Computed values

Ti2Ag (I4/mmm) | r2SCAN+SOC | density of states within about 0.4 eV of the Fermi level 0.736 states/eV per atom
VPt3S3Se5 (Cm), two-dimensional (2D) nanosheet, 1-layer-thick film | rVV10 | cleavage energy 0.47 J/m2
Mg2NbPd3 (P4/mmm), (1 1 0) face, slab thickness = 10.3 Å | PBEsol | work function 4.17 eV
BaCaMn2O5 (P4/mmm), Y atom occupying a Ca lattice site (Y_Ca), 1 of 4 replaced | HSE06 (remark: not the ground state) | net spin moment of the cell 33 μB | largest spin moment on one atom 3.588 μB